At the r2SCAN with HSE06 band edges level, K on Ba's site in Ba3SrSb2O9 (P-1) (site 2i at 0.36 0.68 0.6) (remark: further charges may be stable) shows a transition level ε(0/1−) measured from the VBM of 1.19 eV and a transition level ε(0/1−) measured down from the CBM of 3.93 eV.
At the DFT-r2SCAN level, the (112) surface of Cu₄TiSe₄ (I4̄2m) (Ti termination above 4 Se, from the bulk band edges) shows an E_vac − E_CBM of 2.68 eV.